Computed values

Task: estimate the hybrid DFT (HSE06) result for O-deficient site (V_O) with added N close to the a-Al₂O₃/a-InGa₃Zn₂O₈ interface (in the amorphous InGa₃Zn₂O₈, 0.3 Å away from interface 1) (remark: one site in one model; the glass itself may hold the carrier; includes a wider rearrangement of the stack; this method missed its lab check).
Answer: E(+2/0) − E_V, with E_V of amorphous InGa₃Zn₂O₈ 2.30 eV

Q: What does hybrid DFT (HSE06) give for V_O + 2 F near the a-HfO₂/a-InGa₃Zn₂O₈ interface (in the amorphous HfO₂, 0.1 Å away from interface 2) (remark: one site in one model; a metastable level; includes a wider rearrangement of the stack; this method missed its lab check)?
A: The E(+2/+1) − E_V, with E_V of amorphous InGa₃Zn₂O₈ is 1.30 eV and the E(+1/0) − E_V, with E_V of amorphous InGa₃Zn₂O₈ is 1.03 eV.